At the rev-vdW-DF2//r2SCAN+rVV10 level, the reaction GeH3Cl(g) → GeH3* + Cl* (dissociative adsorption) at the two atoms of one dimer (bare Ge and bare Ge) on otherwise H-covered Ge(001)-2×1 (2.56 nm² cell) (remark: r2SCAN+rVV10 missed its lab check on barriers) shows an energy barrier measured from the adsorbed state of 0.49 eV, an apparent activation energy (TS relative to the separated reactants) of -0.08 eV, a reverse reaction barrier of 1.60 eV and an overall kinetic barrier (largest cumulative energy climb between any state and a later one) of 0.49 eV.

At the ωB97M-V//r2SCAN+rVV10 with a CCSD(T) cluster correction level, the etch step (*O)2SiF2 + HF(g) → (*O)SiF3 + *OH (HF breaking the Si-O back bond) on amorphous SiO2 slab with an areal density of 4.1 OH per nm² (site with one Si atom initially bonded to two F (1.58, 1.58 Å) and two O (1.59, 1.61 Å), 1.45 nm² surface cell) (remark: r2SCAN+rVV10 missed its lab check on barriers; one patch of a glass that a learned potential made; one site of one small amorphous model; the surface is metastable, as it has a lower form) shows an energy barrier from the adsorbed state of 1.23 eV.

According to HSE06-D3(BJ)//r2SCAN+rVV10 with a CCSD(T) cluster correction, the etch step (*Si)2SiCl2 + Cl(g) → (*Si)SiCl3 + *Si• (Cl• breaking the Si-Si back bond; once the site has reacted with 1 Cl2) on Si(111) with one Cl on each top Si atom (1.15 nm² supercell) (remark: this method missed its lab check on barriers; an adsorbed atom starts beneath the surface; includes the strain of a crowded layer; semilocal DFT tends to lower or remove radicals' barriers) has an energy barrier from the adsorbed state of 0.68 eV.

According to rev-vdW-DF2//r2SCAN+rVV10, the reaction N-Ta(NH2)2(NMe2)2* + NH3 → N-Ta(NH2)3(NMe2)* + HNMe2 (co-reactant's ligand exchange; following N-H* + Ta(NMe2)5 → N-Ta(NMe2)4* + HNMe2 and then N-Ta(NMe2)4* + NH3 → N-Ta(NH2)(NMe2)3* + HNMe2 and then N-Ta(NH2)(NMe2)3* + NH3 → N-Ta(NH2)2(NMe2)2* + HNMe2; the grafted Ta is bonded to one NH of the surface) on β-Si3N4(0001) with 6.0 NH2 and 6.0 NH per nm² (1.50 nm² cell) (remark: r2SCAN+rVV10 missed its lab check on barriers) has a reaction barrier with respect to the adsorbed initial state of 0.86 eV, a ΔE‡ relative to separated reactants of 0.44 eV and an E(TS) − E(adsorbed products) of 0.24 eV.